DFT results

Calculations on Sr2CaPdAl3Ge2 in Amm2 with DFT (PBEsol) yield a polycrystalline longitudinal elastic wave velocity vl of 5.017 km/s, an aggregate shear-wave velocity VS of 2.976 km/s and an elastic Debye temperature θD of 352.5 K. With DFT (PBEsol), we obtain for Ta4Pt4AlIn3 in P-43m a polycrystalline longitudinal elastic wave velocity vl of 4.560 km/s, an aggregate shear-wave velocity VS of 2.357 km/s and an elastic Debye temperature θD of 292.7 K. With DFT (PBEsol), we obtain for Fe5Co6Ga in No. 71 a polycrystalline longitudinal elastic wave velocity vl of 6.306 km/s, an aggregate shear-wave velocity VS of 3.411 km/s and an elastic Debye temperature θD of 508.3 K. Calculations on Nb6CoRh in No. 200 with PET-OMat-S (machine-learned potential) yield a polycrystalline longitudinal elastic wave velocity vl of 5.939 km/s, an aggregate shear-wave velocity VS of 3.197 km/s and an elastic Debye temperature θD of 413.9 K.